compound	case	method	remark	result
hydroxylated (-111) surface of monoclinic ZrO<sub>2</sub>, with 4.5 bridging OH groups per nm²	reaction Mo(MeCp)(CO)2(NO) → Mo(MeCp)(CO)(NO)* + CO (Mo(MeCp)(CO)2(NO) = dicarbonyl(methylcyclopentadienyl)(nitrosyl)molybdenum), 1.33 nm² supercell	r2SCAN+rVV10	-	Bader charge of the reacting O atom at the transition state -1.23 e; Bader charge of the reacting Mo atom at the transition state 1.73 e; Bader charge of the reacting C atom at the transition state 1.05 e
amorphous HfO<sub>2</sub> with 6.7×10¹⁴ OH/cm²	reaction Hf(NMe2)4 → HfC8H24N4(H)* (in which the surface's O-H bond parts, with what it took from the surface in brackets; Hf(NMe2)4 = tetrakis(dimethylamido)hafnium) at a full inhibitor layer of methoxytrimethylsilane (bound by SiMe3(OMe) + H* → SiC3H9* + CH4O; 2.5 per nm²), 1.19 nm² supercell	r2SCAN+rVV10	an unconfirmed saddle; one patch of a glass that a learned potential made	Bader charge of the reacting O atom at the transition state -1.32 e; Bader charge of the reacting H atom at the transition state 0.58 e; Bader charge of the reacting N atom at the transition state -1.21 e
clean (0001) surface of ruthenium	reaction [C6H15O3Si]* + Ru(chd)(CO)3 → [C6H15O3Si]Ru(chd)(CO)2* + CO (Ru(chd)(CO)3 = tricarbonyl(1,3-cyclohexadiene)ruthenium) at a full inhibitor layer of trimethoxy(propyl)silane (bound by Si(nPr)(OMe)3 → SiC6H15O3* + ½ H2; 1.9 per nm²), 1.57 nm² supercell	r2SCAN+rVV10	-	Bader charge of the reacting O atom at the transition state -1.39 e; Bader charge of the reacting Ru atom at the transition state 0.80 e; Bader charge of the reacting C atom at the transition state 1.17 e
a-SiO<sub>2</sub> surface, OH coverage 4.1 nm⁻²	reaction O-H* + SiMe3(NEt2) → O-SiMe2(NEt2)* + CH4 (first ligand exchange), 1.45 nm² surface cell	r2SCAN+rVV10	one patch of a glass that a learned potential made	Bader charge of the reacting O atom at the transition state -1.53 e; Bader charge of the reacting H atom at the transition state 0.41 e; Bader charge of the reacting Si atom at the transition state 2.96 e; Bader charge of the reacting C atom at the transition state -0.64 e
hydroxylated α-Al2O3(0001), with 15.3 bridging OH per nm²	reaction O-SiMe3* + NH3 → O-H* + SiMe3(NH2) (inhibitor's displacement; following O-H* + SiMe3(NMe2) → O-SiMe3* + HNMe2; the grafted Si is bonded to one O of the surface), 1.37 nm² cell	r2SCAN+rVV10	-	Bader charge of the reacting O atom at the transition state -1.60 e; Bader charge of the reacting Si atom at the transition state 2.94 e; Bader charge of the reacting N atom at the transition state -1.39 e; Bader charge of the reacting H atom at the transition state 0.50 e
amorphous Ta<sub>2</sub>O<sub>5</sub> with 4.7×10¹⁴ OH/cm²	reaction O-[C4H12NSi]* + MoCl5 → O-MoCl4* + [C4H12NSi]Cl at a full inhibitor layer of bis(dimethylamino)dimethylsilane (bound by SiMe2(NMe2)2 + H* → SiC4H12N* + C2H7N; 3.1 per nm²), less one molecule per cell,, 1.27 nm² supercell	r2SCAN+rVV10	an unconfirmed saddle; one patch of a glass that a learned potential made; other bonds change too; the slab has a lower form	Bader charge of the reacting O atom at the transition state -0.97 e; Bader charge of the reacting Si atom at the transition state 2.94 e; Bader charge of the reacting Mo atom at the transition state 2.23 e; Bader charge of the reacting Cl atom at the transition state -0.62 e
(0001)-oriented wurtzite ZnO with a hydroxyl-terminated surface carrying 5.6 bridged OH groups/nm²	reaction O-H* + Hf(NMe2)4 → O-Hf(NMe2)3* + HNMe2 (Hf(NMe2)4 = tetrakis(dimethylamido)hafnium), 1.08 nm² supercell	r2SCAN+rVV10	crowded by its periodic images; the polar slab has an unscreened field	Bader charge of the reacting O atom at the transition state -1.28 e; Bader charge of the reacting H atom at the transition state 0.58 e; Bader charge of the reacting Hf atom at the transition state 2.56 e; Bader charge of the reacting N atom at the transition state -1.16 e
a-InGaZnO<sub>4</sub> surface, OH coverage 6.9 nm⁻²	reaction O-H* + O-MoF5* → (O)2MoF4* + HF (later ligand exchange; following O-H* + MoF6 → O-MoF5* + HF; the grafted Mo is bonded to one O and one OH of the surface), 1.16 nm² surface cell	r2SCAN+rVV10	one patch of a glass that a learned potential made	Bader charge of the reacting O atom at the transition state -1.13 e; Bader charge of the reacting H atom at the transition state 0.68 e; Bader charge of the reacting Mo atom at the transition state 3.02 e; Bader charge of the reacting F atom at the transition state -0.74 e
model native oxide of Cu: Cu<sub>2</sub>O(100), bridging OH coverage 5.6 per nm²	reaction O-H* + Ru(tmm)(CO)3 → O-Ru(CO)3(tmm·H)* (Ru(tmm)(CO)3 = tricarbonyl(trimethylenemethane)ruthenium) at a full inhibitor layer of bis(dimethylamino)dimethylsilane (bound by SiMe2(NMe2)2 + H* → SiC4H12N* + C2H7N; 1.4 per nm²), less one molecule per cell,, 1.43 nm² supercell	r2SCAN+rVV10	-	Bader charge of the reacting O atom at the transition state -1.13 e; Bader charge of the reacting H atom at the transition state 0.43 e; Bader charge of the reacting Ru atom at the transition state 1.03 e; Bader charge of the reacting C atom at the transition state -0.21 e
model native oxide of W: a-WO<sub>3</sub>, 4.1 OH nm⁻²	reaction Ru(tmm)(CO)3 → C7H5O3Ru* + H* (by C-H scission; Ru(tmm)(CO)3 = tricarbonyl(trimethylenemethane)ruthenium), 1.46 nm² supercell	r2SCAN+rVV10	one patch of a glass that a learned potential made	Bader charge of the reacting O atom at the transition state -1.16 e; Bader charge of the reacting W atom at the transition state 2.85 e; Bader charge of the reacting C atom at the transition state -0.60 e; Bader charge of the reacting H atom at the transition state 0.41 e
clean (110) surface of molybdenum	reaction [CH3O3S]* + Mo(CO)6 → [CH3O3S]Mo(CO)5* + CO at a full inhibitor layer of methanesulfonic acid (bound by MeSO3H → CH3SO3* + ½ H2; 5.9 per nm²), less one molecule per cell,, 1.54 nm² supercell	r2SCAN+rVV10	the reference layer relaxed to a lower form	Bader charge of the reacting O atom at the transition state -1.39 e; Bader charge of the reacting Mo atom at the transition state 1.41 e; Bader charge of the reacting C atom at the transition state 1.15 e